When Ti on the Cu site (Ti_{Cu}) in orthorhombic TiCuNaS₃ (space group No. 62) (defect formation energy minimized over growth conditions) is calculated with r²SCAN with HSE06 band edges, the formation energy with Fermi level in mid gap is 0.56 eV.
We ran r²SCAN with HSE06 band edges on Al on Ge's site in CaGeO3 perovskite (space group Pnma) (in the growth that favours it most) and found that its formation energy with Fermi level in mid gap is 0.79 eV.